DFT results

Calculations on the process SiH₃(NSi₂H₆)(g) + e⁻ → SiH₂(NSi₂H₆)(g) + H⁺(g) + 2e⁻ with r2SCAN-D4//ωB97X-D3(BJ) (remark: not checked against measurements) yield a thermodynamic energy threshold E_thr at 0 K of 17.28 eV.
With ωB97M-V//ωB97X-D3(BJ), we obtain for dissociative ionization of gaseous GeCl₂(OH₂) by electron impact to give GeCl₂ + H₂O⁺ + 2 e⁻ (remark: not checked against measurements) a thermodynamic energy threshold E_thr at 0 K of 13.03 eV.
Calculations on the reaction Ti(N(CH3)2)2(NH2)(Cp)* → Ti(N(CH3)2)2(Cp)* + NH2* on N/Ti-terminated TiN(100) with rev-vdW-DF2 (remark: this method puts whole depositions too far uphill) yield a reaction energy relative to isolated adsorbed species, without coadsorbate interactions of 0.01 eV.
Calculations on Au migration by the vacancy mechanism in MoSi2 [I4/mmm] (on Mo's site, paired with a vacancy of Mo) with r²SCAN (remark: not checked against measurements; an upper bound; activation energies built on it missed their lab check) yield an in-plane migration barrier, (001) plane of 6.18 eV, an upper limit on the migration energy for diffusion in all three dimensions of 7.27 eV and a peak energy of the highest impurity–vacancy exchange step, measured from the most strongly bound impurity–vacancy pair of 2.38 eV.
Calculations on gaseous Ga(OAc) (name: (acetato)gallium) with binary-encounter-Bethe (BEB) theory on Hartree-Fock orbitals with an ωB97M-V threshold (remark: not checked against measurements) yield a total electron impact ionisation cross-section at 10 eV of 0.122 Å², a total electron impact ionisation cross-section at 12 eV of 0.460 Å², a total electron impact ionisation cross-section at 15 eV of 1.17 Å², a total electron impact ionisation cross-section at 20 eV of 2.96 Å², a total electron impact ionisation cross-section at 30 eV of 5.93 Å² and a total electron impact ionisation cross-section at 50 eV of 8.72 Å².
With RPBE, we obtain for Cl at the Σ9 (114)[1-10] symmetric tilt grain boundary in bcc Mo (one solute atom per 0.84 nm²) (remark: the same calculation in r2SCAN missed its lab check) an energy change on moving the solute from a substitutional site in bulk Mo to the most stable segregation site of -2.23 eV.
Calculations on the nearest metal to an H on metal at interstitial H (charge -1) in InGaZnO₄ (amorphous, low density, 5.53 g/cm³) with LAK ΔSCF on r2SCAN geometries (remark: not checked against measurements; a learned potential made the glass; without the cell's charged background, about 0.2 eV higher per unit of positive charge; some sites include a lasting rearrangement of the glass; most sites probably have a lower form) yield an In 3d BE shift vs. the defect-free film's In mean (average of 9 In sites) of -0.22 eV, an In 3d CLS (min. of 9 In sites, site BE minus average In BE in the defect-free film) of -0.72 eV, a shift in In 3d core-electron binding energy (ΔCEBE) from the In average of the film without defects, maximum of 9 indium sites of 0.02 eV, an In 3d XPS binding energy shift from the indium average of the defect-free film, mean of the 5 sites coordinated to 4 O and 1 H of -0.21 eV, an In 3d XPS binding energy shift from the indium average of the defect-free film, mean of the 4 sites coordinated to 5 O and 1 H of -0.24 eV and a Zn 2p BE shift vs. the defect-free film's Zn mean (average of 15 Zn sites) of -0.08 eV.
With LAK on r2SCAN geometries, we obtain for an O atom (bonded to 4 In at 2.12 to 2.47 Å) in amorphous multicomponent oxide with In, Ga and Zn cations in a mole ratio of 2:1:1 (pristine, quenched model 3) (remark: such values missed their lab check; a learned potential made the glass) a ¹⁷O quadrupole coupling C_Q (eQV_zz/h) of 2.91 MHz.